| formula | system | functional | remark | ¹⁷O C_Q [MHz] |
|---|---|---|---|---|
| amorphous InGaZnO4 of low density (5.53 g/cm³) | O atom (bonded to 1 In, 1 Ga and 1 Zn at 1.82 to 2.09 Å), defect-free, quenched sample 5 | LAK on r²SCAN geometries | such values missed their lab check; a learned potential made the glass | 3.82 |